Relaxed structures from a DFT study of an O vacancy near the interface of Al2O3 on In-terminated InP(001)

They can include metastable forms and reference structures, such as a clean host or a free molecule. Learned potentials proposed many of the starting structures, and made any amorphous part.

A reaction's end (Al58H4In56O97P48), relaxed in HSE06:
263
Lattice="11.8136 0 0 0 11.8136 0 0.3338 0.4991 31.6408" pbc="T T T"
In 6.428 5.707 0.022
In 0.505 0.131 0.085
O 7.861 10.816 0.109
In 8.97 3.059 0.155
In 2.739 3.307 0.238
In 11.494 6.292 0.171
In 6.061 0.016 0.442
In 8.902 9.207 0.893
In 2.923 9.077 0.982
P 4.521 4.716 1.568
P 7.42 1.748 1.707
P 10.292 4.628 1.701
P 1.546 1.691 1.828
P 1.364 7.389 1.84
P 7.317 7.455 1.783
P 10.635 10.738 1.858
P 4.549 10.601 2.045
In 5.9 3.231 3.149
In 8.965 0.265 3.203
In 11.813 3.162 3.189
In 3.058 6.038 3.218
In 8.847 6.054 3.259
In 0.037 9.069 3.31
In 2.972 0.288 3.386
In 5.969 8.948 3.373
P 4.546 1.726 4.741
P 10.375 1.72 4.747
P 1.549 4.572 4.682
P 7.389 4.588 4.739
P 10.37 7.529 4.716
P 7.506 10.519 4.682
P 4.426 7.529 4.784
P 1.554 10.504 4.784
In 6 0.164 6.167
In 11.843 0.182 6.186
In 3.005 3.128 6.209
In 8.883 3.138 6.223
In 0.074 6.06 6.163
In 5.944 6.061 6.225
In 8.927 9.027 6.196
In 2.998 9.033 6.266
P 1.542 1.621 7.665
P 7.447 1.622 7.693
P 4.479 4.58 7.697
P 10.408 4.593 7.664
P 1.521 7.522 7.691
P 7.441 7.55 7.667
P 4.518 10.511 7.672
P 10.399 10.493 7.675
In 3.016 0.146 9.148
In 11.866 3.082 9.131
In 8.929 6.068 9.128
In 5.959 3.096 9.156
In 3.003 6.046 9.16
In 5.963 9.011 9.15
In 11.854 8.999 9.152
In 8.924 11.951 9.161
P 4.492 1.615 10.631
P 10.424 1.594 10.631
P 1.528 4.55 10.61
P 7.463 4.581 10.602
P 4.508 7.499 10.621
P 10.4 7.507 10.638
P 1.531 10.468 10.613
P 7.444 10.469 10.627
In 2.996 3.08 12.088
In 8.943 3.099 12.062
In 6.002 6.038 12.109
In 11.866 5.992 12.098
In 2.987 8.953 12.055
In 8.893 8.965 12.093
In 11.878 11.912 12.134
In 5.992 11.967 12.1
P 7.497 1.644 13.548
P 4.524 4.521 13.548
P 4.481 10.429 13.472
P 1.538 1.616 13.585
P 10.402 4.525 13.605
P 1.549 7.448 13.557
P 7.481 7.479 13.631
P 10.358 10.414 13.572
In 5.987 3.061 15.05
In 3.073 5.993 15.01
In 11.756 8.808 14.997
In 5.987 9.061 14.986
In 3.036 11.885 14.962
In 8.941 11.965 15.043
In 11.829 3.016 15.104
In 8.932 5.947 15.129
P 1.383 10.432 16.251
P 4.701 1.358 16.43
P 1.638 4.468 16.481
P 4.583 7.49 16.471
P 7.306 10.655 16.463
P 10.44 1.499 16.634
P 7.429 4.483 16.633
P 10.468 7.314 16.69
In 2.89 8.95 17.549
H 1.929 1.069 17.604
In 8.84 9.026 17.565
In 3.02 2.702 17.695
In 6.334 6.366 17.96
In 8.865 2.867 18.108
In 0.411 11.994 18.056
In 0.527 5.96 18.181
O 1.393 7.782 18.427
In 6.018 0.295 18.469
O 7.275 8.062 18.606
H 1.408 2.537 18.942
O 7.736 1.368 19.141
O 4.354 3.279 19.18
H 9.661 3.937 19.206
O 2.557 10.049 19.303
O 8.579 10.207 19.349
O 3.363 5.986 19.703
O 4.214 0.671 19.758
O 5.567 10.251 19.763
Al 1.099 8.702 19.884
Al 7.079 9.289 19.888
O 0.565 4.805 19.953
Al 4.555 4.794 20.006
O 6.046 5.787 19.969
O 11.298 9.439 20.011
O 11.499 11.906 19.991
Al 3.852 10.812 20.275
Al 10.031 10.754 20.291
Al 1.051 3.156 20.351
Al 4.341 2.223 20.768
O 11.848 7.255 20.81
Al 7.931 1.46 20.952
O 6.216 2.192 21.113
O 11.371 2.574 21.053
O 2.331 8.353 21.141
Al 3.093 6.813 21.176
O 9.518 0.523 21.292
O 2.538 3.005 21.27
Al 0.387 5.711 21.449
O 7.11 8.258 21.378
Al 6.174 6.712 21.529
O 4.72 4.019 21.605
Al 10.879 8.533 21.61
Al 11.357 0.86 21.734
O 8.492 3.112 21.69
O 9.475 9.733 21.684
O 3.131 10.705 21.977
Al 6.653 3.696 22.122
O 7.292 11.986 22.125
Al 10.207 3.359 22.174
O 2.074 5.693 22.164
O 4.534 6.919 22.168
O 4.244 1.205 22.357
O 10.845 5.027 22.385
O 1.198 0.972 22.543
Al 3.024 4.121 22.63
O 6.89 5.461 22.562
Al 2.157 9.308 22.632
O 9.798 7.517 22.663
Al 8.371 8.655 22.707
O 0.335 9.209 22.693
Al 5.927 1.083 22.805
Al 2.808 0.368 23.003
Al 8.947 11.522 22.977
O 10.834 11.554 23.189
O 10.924 2.435 23.502
O 6.467 2.687 23.561
Al 10.172 6.135 23.679
O 1.564 3.78 23.789
O 2.868 8.159 23.809
O 4.112 4.788 23.893
O 8.476 10.039 23.904
Al 0.964 2.101 23.957
Al 3.782 6.604 24.002
O 7.549 7.752 24.044
Al 11.783 10.354 24.011
O 8.797 1.132 24.135
Al 7.16 6.058 24.261
O 1.8 10.413 24.263
O 2.74 1.289 24.542
O 8.88 5.258 24.466
O 6.115 0.452 24.576
O 11.677 6.433 24.592
Al 7.299 1.752 24.778
Al 1.125 5.16 24.883
O 5.278 6.878 24.892
Al 10.227 1.694 25.108
Al 2.386 9.036 25.267
Al 8.133 9.003 25.317
O 12.013 1.439 25.407
Al 4.992 4.587 25.406
O 6.73 4.789 25.421
O 2.569 5.995 25.397
O 10.981 9.642 25.411
O 6.327 9.609 25.624
O 9.428 7.643 25.75
Al 8.459 4.17 25.909
Al 11.342 7.837 25.883
O 10.156 3.367 26.006
Al 3.645 1.44 26.062
O 4.564 3.002 26.142
Al 5.383 8.202 26.084
Al 6.043 11.292 26.062
O 7.785 2.525 26.223
O 1.224 8.374 26.386
O 3.709 8.797 26.381
O 9.689 0.512 26.502
O 0.99 4.335 26.463
O 4.534 11.867 26.741
O 8.574 9.759 26.915
Al 10.24 10.57 26.895
Al 0.715 1.019 26.998
O 4.467 5.358 27.021
Al 2.587 5.124 27.147
O 11.078 6.589 27.198
Al 9.313 6.685 27.23
O 2.354 1.475 27.311
Al 11.372 3.634 27.259
O 6.55 7.486 27.263
O 12.03 11.222 27.258
O 8.614 5.096 27.445
O 6.898 12.128 27.418
Al 8.388 1.33 27.594
Al 2.582 8.125 27.753
Al 4.775 3.68 27.9
O 11.512 2.035 28.054
O 1.911 6.467 28.111
Al 5.536 6.355 28.274
Al 7.664 8.887 28.271
O 3.035 3.829 28.37
O 10.81 9.453 28.421
O 4.147 7.582 28.537
Al 5.363 12.221 28.542
O 4.852 2.116 28.638
O 6.132 4.657 28.643
Al 12.072 6.171 28.555
O 8.528 2.72 28.745
O 8.842 7.503 28.663
O 6.11 9.703 28.671
O 11.652 4.472 28.833
Al 0.399 10.4 28.777
Al 3.035 1.957 28.944
Al 7.858 4.293 28.913
O 1.991 9.564 28.852
O 9.187 12.17 29.051
O 3.672 11.978 29.336
Al 10.648 1.248 29.422
Al 5.17 8.573 29.581
Al 10.019 8.422 29.679
O 11.49 7.145 29.817
O 8.498 9.574 29.766
O 11.776 11.736 29.912
O 6.086 7.097 29.955
Al 3.02 10.532 29.968
Al 8.019 11.229 29.988
O 6.428 12.068 30.028
O 1.71 2.173 30.145
Al 0.545 3.514 30.182
O 8.092 4.839 30.634
O 10.88 2.515 30.723
O 4.157 9.393 30.711
H 4.245 3.033 30.849
O 1.265 4.741 31.22
O 10.349 8.421 31.439
O 2.112 10.85 31.43
